Simulation summary

PBEsol gives InAlPAs in #25 (-4.5% biaxial strain in the (001) plane) (remark: without LO-TO splitting) a highest optical phonon frequency at Γ of 424 cm⁻¹. PET-OMat-S (machine-learned potential) predicts that VCo3Si8 in Cmmm (remark: doubtful: it relaxed to a cell whose proportions differ from the given one's by over 8%; without LO-TO splitting) has a highest optical phonon frequency at Γ of 393 cm⁻¹. MACE-MPA-0 (machine-learned potential) predicts that YTe (yttrium monotelluride) in #187 (+0.75% biaxial strain in the (0001) plane) (remark: without LO-TO splitting) has a highest optical phonon frequency at Γ of 141 cm⁻¹. MACE-MPA-0 (machine-learned potential) predicts that HfNb5N6 in #162 (remark: without LO-TO splitting) has a highest optical phonon frequency at Γ of 518 cm⁻¹. PBEsol gives RbPbI2Br in #123 (at 1 GPa) (remark: without LO-TO splitting) a highest optical phonon frequency at Γ of 125 cm⁻¹. PBE predicts that MgZnO2 in #115 (remark: without LO-TO splitting) has a highest optical phonon frequency at Γ of 517 cm⁻¹. PBEsol predicts that Sn2Si7C in #1 (remark: doubtful: it relaxed to a cell whose proportions differ from the given one's by over 8%; without LO-TO splitting) has a highest optical phonon frequency at Γ of 712 cm⁻¹. PET-OMat-S+D3(BJ) (machine-learned potential) gives InGaAs2 in P3m1 (remark: without LO-TO splitting) a highest optical phonon frequency at Γ of 242 cm⁻¹. PET-OMat-S (machine-learned potential) gives K2PdAs2 in #63 (remark: without LO-TO splitting) a highest optical phonon frequency at Γ of 275 cm⁻¹. SevenNet-0 (machine-learned potential) predicts that MnFeNi in #156 (remark: without LO-TO splitting) has a highest optical phonon frequency at Γ of 429 cm⁻¹. MACE-MPA-0 (machine-learned potential) predicts that HfZr2TiN4 in #99 (remark: without LO-TO splitting) has a highest optical phonon frequency at Γ of 543 cm⁻¹. PW91 predicts that Li2NaAs in #225 (remark: without LO-TO splitting) has a highest optical phonon frequency at Γ of 317 cm⁻¹.